Computed values

A complex of N substituting for O and Mg substituting for Hf in ordered Hf₀.₅Zr₀.₅O₂ in Pc (polar orthorhombic phase, Hf and Zr in alternate (001) planes, charge -1, on the O site with 2 Hf at 2.04 to 2.14 Å and 1 Zr at 2.17 Å, atom: Mg with 6 O at 1.97 to 2.45 Å and 1 N at 2.27 Å, part of the defect) was studied in r2SCAN ΔSCF (remark: such values missed their lab check, which had only other elements; the frozen core may make Mg's shifts 10 to 20% too large), where its Mg 2p core-level shift with respect to Mg_Hf in the -2 charge state equals -0.16 eV, its Mg 2p BE shift due to initial-state effects, relative to the Mg-on-Hf defect at q = -2 equals -0.08 eV and its Mg 2p XPS shift due to final-state effects (referenced to magnesium substituting for hafnium in the -2 charge state) equals -0.08 eV.
N substituting for O in MgO (charge -1, atom: Mg with 1 N at 2.05 Å and 5 O at 2.14 to 2.15 Å, 2.1 Å from the defect) was studied in PBEsol ΔSCF on r2SCAN geometries (remark: such values missed their lab check, which had only other elements; the frozen core may make Mg's shifts 10 to 20% too large), where its Mg 2p core-level shift relative to the perfect crystal equals -0.97 eV.
Mg on Si's site next to interstitial K in α-quartz SiO2 in P3221 (charge -1, atom: Mg with 4 O at 1.85 to 1.95 Å, part of the defect) was studied in r2SCAN ΔSCF (remark: such values missed their lab check, which had only other elements; the frozen core may make Mg's shifts 10 to 20% too large), where its Mg 2p core-level shift with respect to Mg_Si in the -2 charge state equals 1.39 eV, its Mg 2p BE shift due to initial-state effects, relative to the Mg-on-Si defect at q = -2 equals 1.38 eV and its Mg 2p XPS shift due to final-state effects (referenced to magnesium substituting for silicon in the -2 charge state) equals 0.01 eV.
Within HSE06 ΔSCF on r2SCAN geometries, Mg substituting for Zr in monoclinic ZrO₂ (charge 0, atom: Mg with 7 O at 2.04 to 2.36 Å, part of the defect) (remark: such values missed their lab check, which had only other elements; the frozen core may make Mg's shifts 10 to 20% too large) is found to have a Mg 2p core-level shift with respect to Mg_Zr in the -2 charge state of 0.50 eV.
Within HSE06 ΔSCF on r2SCAN geometries, a complex of a N monovacancy and Mg substituting for Al in AlN (charge 0, atom: Mg with 3 N at 2.01 to 2.03 Å, part of the defect) (remark: such values missed their lab check, which had only other elements; the frozen core may make Mg's shifts 10 to 20% too large) is found to have a Mg 2p core-level shift with respect to Mg_Al in the -1 charge state of 1.03 eV.
Within r2SCAN ΔSCF, a complex of a N monovacancy and Mg substituting for Si in β-Si₃N₄ (charge -1, on the N site with 3 Si at 1.73 Å, atom: Mg with 3 N at 1.94 to 1.95 Å, part of the defect) (remark: such values missed their lab check, which had only other elements; the frozen core may make Mg's shifts 10 to 20% too large) is found to have a Mg 2p core-level shift with respect to Mg_Si in the -2 charge state of 1.50 eV, a Mg 2p BE shift due to initial-state effects, relative to the Mg-on-Si defect at q = -2 of 1.60 eV and a Mg 2p XPS shift due to final-state effects (referenced to magnesium substituting for silicon in the -2 charge state) of -0.10 eV.
A complex of an O monovacancy and Mg substituting for Ti in anatase TiO₂ in I4₁/amd (charge 0, atom: Mg with 5 O at 1.96 to 2.01 Å, part of the defect) was studied in HSE06 ΔSCF on r2SCAN geometries (remark: such values missed their lab check, which had only other elements; the frozen core may make Mg's shifts 10 to 20% too large), where its Mg 2p core-level shift with respect to Mg_Ti in the -2 charge state equals 0.47 eV.
Within r2SCAN ΔSCF, a complex of H in an interstitial position and Mg substituting for Zn in ZnO (charge +1, atom: Mg with 4 O at 1.94 to 2.00 Å, part of the defect) (remark: such values missed their lab check, which had only other elements; the frozen core may make Mg's shifts 10 to 20% too large) is found to have a Mg 2p core-level shift with respect to Mg_Zn in the 0 charge state of 0.68 eV, a Mg 2p BE shift due to initial-state effects, relative to the Mg-on-Zn defect at q = 0 of 0.63 eV and a Mg 2p XPS shift due to final-state effects (referenced to magnesium substituting for zinc in the 0 charge state) of 0.05 eV.